SbAs (antimony arsenide), (11-20)-oriented slab, thickness ≈ 10 Å, Sn substituted for the outermost Sb by PBE (remark: doubtful) → average DOS within approximately ±0.2 eV of the Fermi level 0.470 states/eV per atom